PBE0-D3(BJ) predicts that the gas-phase reaction GaCl2(SMe) → GaCl2 + SMe has a Ga-S distance to the leaving ligand in the reactant of 2.157 Å, a total Wiberg-Mayer bond order to the leaving ligand of 1.12, a relaxed force constant of the bond that breaks of 241 N/m, a Bader charge on the leaving ligand in the reactant of -0.34 e and an electronic dissociation energy to unrelaxed fragments of 324 kJ/mol.